Computed values

We ran PBE on Sr2TiSnO6 in Fm-3m (-2.4% uniaxial strain along [110]) and found that its elastic strain energy is 5.646 meV/atom and its uniaxial tensile stress (negative in compression) is -5.698 GPa.
We ran Tersoff (force field) on 3C-SiC ((001) biaxial strain, ε = +3%) and found that its elastic strain energy is 23.29 meV/atom and its mean in-plane stress (negative in compression) is 11.63 GPa.
We ran PET-OMAD-S (machine-learned potential) on a sheet of GeSb2SeTe3 (biaxial in-plane strain ε = +4%) and found that its elastic strain energy is 15.78 meV/atom and its average in-plane stress (tensile positive) is 2.717 N/m.
When BeZrSi in P63/mmc ((10-10) biaxial strain, ε = +1.5%) is calculated with WC, the elastic strain energy is 5.567 meV/atom and the mean in-plane stress (negative in compression) is 4.439 GPa.
When AlB3N4 in P3m1 (+2% biaxial strain in the (11-20) plane, other dimensions held) is calculated with PET-MAD-S 1.6 (machine-learned potential), the elastic strain energy is 14.16 meV/atom and the mean in-plane stress (negative in compression) is 15.45 GPa.
We ran CHGNet 0.3.0 (machine-learned potential) on TiNaNBr in R3m ((11-20) plane strained biaxially by +2%, remaining dimensions unchanged) and found that its elastic strain energy is 4.518 meV/atom and its mean in-plane stress (negative in compression) is 1.852 GPa.
When GeSi2N4 in Cc ((001) biaxial strain, ε = -1%) is calculated with PET-OMAD-S (machine-learned potential), the elastic strain energy is 3.195 meV/atom and the mean in-plane stress (negative in compression) is -5.134 GPa.
When orthorhombic tridymite (SiO2) in C2221 (+2.4% strain along [100], no Poisson relaxation) is calculated with non-SCC DFTB (tight binding), the elastic strain energy is 1.517 meV/atom and the uniaxial tensile stress (negative in compression) is 1.491 GPa.
When NbAlPb2O6 in P4/mmm ((110) biaxial strain, ε = +3.6%) is calculated with PBEsol, the elastic strain energy is 30.25 meV/atom and the mean in-plane stress (negative in compression) is 10.83 GPa.
We ran PBE on Mo2AlKO8 in P-3m1 ((0001) biaxial strain, ε = -1.2%) and found that its elastic strain energy is 2.705 meV/atom and its mean in-plane stress (negative in compression) is -2.012 GPa.
We ran PBE on pyrochlore Ti2Lu2O7 ((001) biaxial strain, ε = -2%) and found that its elastic strain energy is 11.32 meV/atom and its mean in-plane stress (negative in compression) is -8.014 GPa.
When ZnNaP in P4/nmm (+3% [001] uniaxial strain) is calculated with PBE+D3, the elastic strain energy is 3.350 meV/atom and the uniaxial tensile stress (negative in compression) is 2.089 GPa.
We ran SevenNet-l3i5 (machine-learned potential) on β-AlGaO3 ((001) biaxial strain, ε = -0.75%) and found that its elastic strain energy is 1.293 meV/atom and its mean in-plane stress (negative in compression) is -2.662 GPa.
When TaWCN in Pmm2 (-1% biaxial strain in the (001) plane) is calculated with MACE-MPA-0 (machine-learned potential), the elastic strain energy is 4.358 meV/atom and the mean in-plane stress (negative in compression) is -6.662 GPa.
When Ni2Pd2SiGe3 in Pm (+3% [100] uniaxial strain) is calculated with MACE-MPA-0 (machine-learned potential), the elastic strain energy is 3.641 meV/atom and the uniaxial tensile stress (negative in compression) is 2.630 GPa.
We ran rigid-ion Morse (force field) on Ti2CaBaO6 in I-42m ((100) plane strained biaxially by +3.6%, remaining dimensions unchanged) (remark: doubtful) and found that its elastic strain energy is 36.43 meV/atom and its mean in-plane stress (negative in compression) is 12.23 GPa.
When Y2C3 in I-43d (-1% [111] uniaxial strain) is calculated with PET-OMat-S (machine-learned potential), the elastic strain energy is -0.633 meV/atom and the uniaxial tensile stress (negative in compression) is -1.016 GPa.
When ZnMgO2 in Pm ((001) plane strained biaxially by +1%, remaining dimensions unchanged) is calculated with PET-OMat-S (machine-learned potential), the elastic strain energy is 2.279 meV/atom and the mean in-plane stress (negative in compression) is 3.622 GPa.
When a sheet of WS2 (+0.5% uniaxial strain along a shortest lattice vector) is calculated with MACE-MPA-0 (machine-learned potential), the elastic strain energy is 0.321 meV/atom and the uniaxial membrane stress (negative in compression) is 0.697 N/m.
When GaB4N3P2 in R3m (+3% biaxial strain in the (0001) plane, other dimensions held) is calculated with GFN1-xTB (tight binding), the elastic strain energy is 22.68 meV/atom and the mean in-plane stress (negative in compression) is 11.85 GPa.
When PdHfSe4 in P2/m ((100) plane strained biaxially by +3%, remaining dimensions unchanged) is calculated with rev-vdW-DF2, the elastic strain energy is 14.25 meV/atom and the mean in-plane stress (negative in compression) is 3.288 GPa.
We ran SevenNet-0 (machine-learned potential) on Ir2NbHfO8 in C2/m (-1% [001] uniaxial strain) and found that its elastic strain energy is 0.246 meV/atom and its uniaxial tensile stress (negative in compression) is -0.669 GPa.
When 4H-ZnS in P63mc ((0001) biaxial strain, ε = -4.5%) is calculated with revPBE+D3(BJ), the elastic strain energy is 41.94 meV/atom.
We ran r2SCAN on TiZr2Hf3N6 in C2/m (+3.6% strain along [001], no Poisson relaxation) (remark: doubtful) and found that its elastic strain energy is 19.38 meV/atom.